Computed values

When orthorhombic GaNTh in Cmcm, #63 (wavelength: 1064, thickness: 10) is calculated with r2SCAN, the redness a* is 5, the yellowness b* is -3, the chroma C* is 6, the share of sunlight that a flat surface absorbs is 55 %, the transmittance of daylight through a film 10 nm thick is 50 % and the width of the hyperbolic range of photon energy is 1.35 eV.